Computed values

CuPd₂Sc₃ (P-3m1) by r2SCAN meta-GGA -> elastic stiffness coefficient c33 171.3 GPa, elastic stiffness coefficient c44 35.28 GPa, isotropic Poisson ratio (VRH) 0.348, v_L (polycrystal) 5.020 km s⁻¹, v_t (polycrystal) 2.422 km s⁻¹, θ_D^el 311.6 K
ordered CaSrSi₀.₅Ge₀.₅ (P-4m2), 4.5 GPa by HSE06 hybrid DFT -> calculated lowest direct band-gap energy E_dir 0.714 eV
Ni₃CoSi₄ (Pmc2₁), -3% (001) biaxial strain by GFN1-xTB (tight binding) (remark: doubtful: it relaxed to a cell whose proportions differ from the given one's by over 8%) -> average volume per atom 12.9 Å^3/atom
Cu₂SiS₂Te (Imm2) by r2SCAN meta-GGA -> conduction-band effective mass 0.29 m0
Ga₂ZnIr₂Co₂Fe (P4mm) by BEEF-vdW -> ΔH_f -0.25 eV per atom
Sc₂CoO (R-3m) by PET-OMat-S (machine-learned potential) -> average volume per atom 14.5 Å^3/atom
PtPd3Ni4 (I4/mmm), -3% biaxial strain in the (001) plane by DFT (PBEsol) -> (001) out-of-plane strain 3.981 %
Nb₃Si (I-4) by r2SCAN meta-GGA -> cell parameter a 10.29 Å, unit-cell parameter c 5.149 Å, density ρ 7.477 g/cm³, nearest-neighbor distance averaged over all atoms 2.597 Å; vs experimental value: Nb3Si (hexagonal): density = 7.8 g/cm³
GeC (P63/mmc) by GFN1-xTB (tight binding) (remark: doubtful: it relaxed to a cell whose proportions differ from the given one's by over 8%) -> average volume per atom 19.2 Å^3/atom
InCo₆Fe₅ (Immm) by MACE-MPA-0 (machine-learned potential) -> ΔH_f 0.01 eV per atom
InW₃ (P4/mmm) by r2SCAN+SOC (remark: doubtful) -> mean Fermi velocity ⟨v_F⟩ 3.891 10⁵ m/s
AlPd₆Co (P4/mmm) by PET-OMat-S (machine-learned potential) (remark: not the ground state) -> average volume per atom 14.6 Å^3/atom
Cu₇Pd₃ (C2/m), [001] axis strained by +2.4%, remaining dimensions unchanged by MEAM (force field) -> strain energy 4.954 meV atom⁻¹, uniaxial stress (tension positive) 5.194 GPa
InNi₂U₂ (P4/mbm), +2.4% (001) biaxial strain by HSE06 hybrid DFT -> calculated E_g 0.00 eV
LaNi2N4 (I41/a) by r2SCAN meta-GGA -> K_0 139 GPa
AlAuPtY₃Mg₃ (P-6) by HSE06 hybrid DFT (remark: doubtful) -> density of states within about 0.2 eV of the Fermi energy 0.602 states/eV per atom
Pd₉Fe₇ (I4/mmm) by SevenNet-0 (machine-learned potential) (remark: not the ground state; doubtful: it relaxed to a cell whose proportions differ from the given one's by over 8%) -> ΔH_f -0.08 eV per atom
C₁₂H₁₄Cl₄N₄O₂Pt (P-1), 3 GPa by rVV10 -> conduction-band effective mass 2.60 m0
Pd₇VGe₂ (I4/mmm) by r2SCAN meta-GGA -> ΔH_f -0.41 eV per atom
ordered Mg₀.₅Cd₀.₅S (P3m1), cell parameters taken from MgZnS₂ by rSCAN -> calculated lowest direct band-gap energy E_dir 2.828 eV
Ac₂SiI₂ (P-3m1), +2% (0001) biaxial strain by r2SCANh -> calculated E_g 1.04 eV
Ga₂Cd (I4/mmm) by DFT-LDA -> density of states within about 0.2 eV of the Fermi energy 0.402 states/eV per atom, mean Fermi velocity ⟨v_F⟩ 11.95 10⁵ m/s
ordered Zn₀.₅Cd₀.₅GePAs (C2), [010]–[100] shear strain: +1.5% by DFT (PBEsol) -> m_h* (harmonic average over directions) 0.095 m0, strain energy 0.798 meV atom⁻¹, shear component of the stress tensor 0.765 GPa
GaCuCl₄ (P-1) by HSEsol -> calculated E_g 3.50 eV